| formula | space group | system | method | remark | result |
|---|---|---|---|---|---|
| [TiCl(OH)(H2O)4]²⁺/[TiCl(OH)(H2O)4]⁺ couple in aqueous solution | - | - | ωB97M-V/SMD//B3LYP-D4 with 12 explicit outer waters | the method's mean absolute error on like measurements is 0.19 V | E° vs SHE 0.39 V |
| titanium disilicide (TiSi2) | Cmcm, no. 63 | vacancy-mediated migration of Pd, replacing silicon, paired with a silicon vacancy, axes a < c < b, rich limits from the pure elements or spontaneous vacancy formation, competing compounds not considered | optB86b-vdW on r²SCAN geometries | the same calculation in r2SCAN missed its lab check; diffusion in real samples may be far faster | diffusion activation energy at the equilibrium vacancy concentration under Ti-rich conditions 1.27 eV; diffusion activation energy at the equilibrium vacancy concentration under Si-rich conditions 2.12 eV |
| GaAs | F-43m | ordered alloy with N on 1 of 8 As sites, neutral Ga8As7N cell of symmetry F-43m, in tension along [111], other stresses relaxed | r2SCAN | the structure may change to another form before the highest stress | elastic strain energy per atom under a tensile strain of 6.6% 32.2 meV per atom; elastic strain energy per atom under a tensile strain of 9.1% 49.0 meV per atom; elastic strain energy per atom under a tensile strain of 11.6% 71.7 meV per atom; elastic strain energy per atom under a tensile strain of 14.1% 99.5 meV per atom; elastic strain energy per atom under a tensile strain of 16.6% 131.2 meV per atom; elastic strain energy per atom under a tensile strain of 19.1% 165.0 meV per atom |
| pre-reaction complex of the gas-phase ligand exchange AlHF2 + BH3 → AlH2F + BH2F | - | singlet state | ωB97X-D3(BJ) | - | S − ΣS(free reactants) at 298 K, 1 bar -142.3 J/(mol K); Al–B distance for the extra bond between the two reactants 2.12 Å; order of the additional aluminum-boron bond between the two reacting species from Mayer analysis 0.41; H–B distance for the extra bond between the two reactants 1.29 Å; order of the additional hydrogen-boron bond between the two reacting species from Mayer analysis 0.51; net charge of the first reactant fragment from Hirshfeld population analysis 0.13 e |
| SiH2I adsorbed on Ni/Si-terminated NiSi(111) precovered with 1.9 (EtCp) per nm² | - | 1.54 nm² cell | rev-vdW-DF2 | - | sum of net atomic Bader charges over the adsorbate -0.21 e; ΔΦ_ads 0.30 eV; wavenumber of the stiffest harmonic adsorbate mode 2133 cm-1 |
| purple plague (AuAl2) | Fm-3m, no. 225 | free-standing (100) nanofilm (thickness 0.8 nm), 5-layer slab, Al-terminated on both sides | PBEsol on rescaled r²SCAN geometries | this method missed its lab check on elements' work functions | work function 4.30 eV |
| Sr-doped polar orthorhombic Hf0.5Zr0.5O2 (Pca2₁) with Sr on 3.12% of cation sites and charge-compensating vacancies on 1.56% of O sites | - | Zr16Hf15SrO63 SQS supercell, one configuration, matched to the polar phase's (001) plane at 0% biaxial strain, own lowest-energy orientation | HSE06 on r²SCAN+rVV10 geometries | not checked against measurements | E_HOMO − E_HOMO(polar Pca2_1 film), anion-aligned 0.00 eV; conduction band minimum relative to that of the polar Pca21 film (aligned at the anions) 0.00 eV |
| HCN(ads) → CH(ads) + N(ads) on tetragonal WSi2(112) (Si termination, Si precoverage 14.5 nm⁻²) | - | surface cell area 1.24 nm² | harmonic transition-state theory on r²SCAN+rVV10//rev-vdW-DF2 | the same calculation in rev-vdW-DF2 missed its lab check on clean surfaces' barriers; an adsorbed state may be short-lived; the surface itself rearranges; the search may have missed a lower arrangement of the layer | log10 of the forward rate constant in s⁻¹ at 200 °C 11.7; log10 of the forward rate constant in s⁻¹ at 300 °C 11.9; log10 of the forward rate constant in s⁻¹ at 400 °C 12.0 |
| a-In2O3 | - | O atom (bonded to 4 In; 2.96 Å from the defect) at interstitial H (charge +1; as a hydroxyl; nearest metals In at 2.6 Å, In at 2.6 Å, In at 2.6 Å, In at 2.7 Å and In at 2.8 Å) | r2SCAN | not checked against measurements; a learned potential made the glass; without the cell's charged background, about 0.2 eV higher per unit of positive charge; with the core hole its sign may differ | ΔE_B(O 1s, initial state) with respect to the pristine-film O average 0.05 eV; initial-state ΔBE(O 1s) vs. the same atom without the defect -0.02 eV |
| AbbA CbbC bilayer of GaSe-type Ga2SeTe with an Se/Se interface, atomic planes Te-Ga-Ga-Se-Se-Ga-Ga-Te from the bottom | - | stacking order: bottom → top, anions: uppercase | rev-vdW-DF2 | not checked against measurements | VBM relative to the vacuum level above -5.121 eV; E_CBM − E_vac (top side) -4.255 eV |
| Si3H8* → SiH3SiH2SiH2* + H* on Ni-precovered, Si-terminated NiSi2(111) (15.6 Ni/nm²) | - | surface cell area 1.15 nm² | r²SCAN+rVV10//rev-vdW-DF2 | the same calculation in rev-vdW-DF2 missed its lab check on clean surfaces' barriers | apparent activation barrier, referenced to the gas-phase reactant -3.64 eV |
| H-covered diamond(111) | - | neutral P atom on C's site, 0.88 nm² cell | r²SCAN+rVV10 | a carrier lies partly on the slab's underside; a state is metallic, and so sensitive to the k-mesh; its k-points omit Γ, so the gap may be too wide | calculated gap of the thin slab with its surface states with P in the second atomic layer 0.00 eV; calculated gap of the thin slab with its surface states (with P in the third atomic layer) 0.00 eV; calculated gap of the thin slab with its surface states (with P in the fourth atomic layer) 0.00 eV; calculated gap of the thin slab with its surface states (with P in the eighth atomic layer) 0.00 eV |
| a-InGaZnO4 | - | In atom (bonded to 6 O; 3.89 Å from the defect) at an O vacancy holding one H (charge -1; as H on metal; the missing O was bonded to 2 In and 2 Zn; nearest metals Zn at 1.8 Å, Zn at 2.0 Å, In at 2.1 Å, In at 2.6 Å and Zn at 3.8 Å) | HSE06 on r²SCAN geometries | such values missed their lab check, which had only other elements; a learned potential made the glass; it may ionize in a larger cell; metals trap two of the electrons, and in HSE06 such forms are almost never as stable as charge +1 | C_Q(¹¹⁵In) 300 MHz |
| transition state for B diffusion into Al/Rh-terminated RhAl(110) | - | 1.3 B atoms per nm², between the lowest-energy surface and subsurface (depth ≤ 2.15 Å) sites | rev-vdW-DF2 | run without spin, though it may be magnetic | lower transverse-mode frequency of boron in the rigid-lattice approximation 626 cm-1; higher of the two B vibrational frequencies perpendicular to the path (host atoms fixed) 808 cm-1 |
| vanadium on Sn's site in free-standing monolayer 1T-SnS2 | - | - | HSE06 | a hybrid suits the metal reservoir poorly; a lower bound, as the guest's own compounds aren't counted; not checked against measurements | defect formation energy in the neutral charge state, Sn-rich limit, bulk bcc V as the V reservoir -1.19 eV; defect formation energy in the neutral charge state, S-rich limit, bulk bcc V as the V reservoir -2.55 eV |
| Si28B6P4O75 model of BPSG with three B and two P for every 14 Si | - | reaction Si-O + H2S → Si-SH + H-O of one molecule with one Si-O bond, in the product state after cleavage of one typical Si–O bond (length 1.61 Å, Si–O–Si angle 150°, Si center bound to 4 O, departing O to 2 Si) | r²SCAN+rVV10 | the glass is a bond-switching model | QTAIM charge of the attacked Si center 3.14 e; net atomic charge of the leaving O from Bader analysis -1.46 e; Bader charge of the sulfur from the molecule -0.73 e; QTAIM charge of the transferred H atom 0.65 e |
| the reaction MoO2Br2* → MoOBr2* + O* on Mo(110) precovered with 10.7 CO per nm² | - | 1.12 nm² cell | harmonic transition-state theory on r²SCAN+rVV10//rev-vdW-DF2 | the same calculation in rev-vdW-DF2 missed its lab check on clean surfaces' barriers; it may split as it lands; the saddle has no imaginary mode on a rigid slab; may be too fast, as any rise to the separated fragments isn't counted; further bonds break past the saddle | log10 of the forward rate constant in s⁻¹ at 200 °C 4.3; log10 of the forward rate constant in s⁻¹ at 300 °C 5.6; log10 of the forward rate constant in s⁻¹ at 400 °C 6.6 |
| reaction SiH3N(CH3)2* → N(CH3)2* + SiH3* on Ni-terminated δ-Ni2Si(100) (axes b < a < c) precovered with 3.8 N(CH3)2 per nm² | - | surface cell area 1.05 nm² | rev-vdW-DF2 | this method missed its lab check on clean surfaces' barriers; the surface itself rearranges; the layer rearranges into a higher form than its reference, and a lower one may exist; the barrier may be too high, as the path starts above the reactants' lowest state | reaction barrier measured from the adsorbed reactant 1.97 eV |
| β-Si3N4(0001) with 6.0 Cl and 6.0 NH per nm² | - | band of the antisymmetric Si-N stretch of NH bonded to two Si (mixed with the bend of NH bonded to two Si; 9 modes per cell), cell area 1.5 nm² | rev-vdW-DF2 | not checked against measurements | absolute IR intensity A per cell (E-field perpendicular to the surface) 11 km/mol |
| the aqueous cleavage of the Si-N bond of Si(CH3)(OH)2-NHSiH3 (a cluster model of SiCN) by water (helped by NH3) | - | 3 further explicit waters, etchant at 1 mol/L, associative path | r²SCAN-D4/SMD//B3LYP-D4 | this method missed its lab check | reactant-complex free energy at 25 °C, referenced to the free reactants 15.7 kJ mol⁻¹; first transition-state free energy with respect to infinitely separated reactants (silicon–oxygen bond formation and hydrogen transfer, 25 °C) 56.9 kJ mol⁻¹; G(first intermediate, adduct) − G(separated reactants) at 25 °C 58.8 kJ mol⁻¹; Gibbs free energy of the second transition state (H transfer) relative to the separated reactants at 25 °C 65.5 kJ mol⁻¹; G(INT2, adduct) − G(separated reactants) at 25 °C 36.9 kJ mol⁻¹; relative Gibbs energy of the post-reaction complex (25 °C, separated reactants as zero) -24.6 kJ mol⁻¹ |
| clean (001) surface of monoclinic ZrO2 | - | ordered monolayer of the thiol C4H10S (R-SH → RS* + H*, R = butyl, H* on a surface anion), 3.73 molecules/nm², 1 per cell | rev-vdW-DF2 | this kind of calculation missed its lab check; such tilts were far too large | chain tilt θ_t away from the perpendicular to the surface 41 deg |
| third intermediate in the aqueous cleavage of the Ge-N bond of GeF3-NH2 (a cluster model of the oxidised surface of a nitride of Ge) by water | - | 3 further explicit waters, in pure water, associative path; at this point: adduct | B3LYP-D4/C-PCM | - | Ge–N distance to the leaving group 1.944 Å; new Ge–O bond length 1.760 Å; angle of the new bond relative to the bond to the leaving group 122 deg |
| Ga on W's site in amorphous W39Si23N38 | - | mean over sites | RPBE on r²SCAN geometries | not checked against measurements; a learned potential made the glass; some hops don't start from their lowest state; some hops end in hardly any well; sites were chosen for an easy hop of the host's atom | vacancy-mediated migration barrier into an adjacent W vacancy 0.36 eV; vacancy-hop activation energy relative to W self-diffusion (migration barrier difference minus binding energy) -1.35 eV |
| gas-phase insertion Al(CH3CH(CH3)O)(CH3)2 + SiHCl → Al(CH3CH(CH3)O)(SiHClCH3)(CH3) | - | - | ωB97X-D3(BJ) | - | product Al-C distance for the bond that was broken 3.72 Å; Al–C Mayer bond order in the product (broken bond) 0.00; Al–Si internuclear separation for the product's new bond 2.44 Å; Al–Si Mayer bond order in the product (new bond) 0.86; Si–C internuclear separation for the product's new bond 1.87 Å; Si–C Mayer bond order in the product (new bond) 1.13 |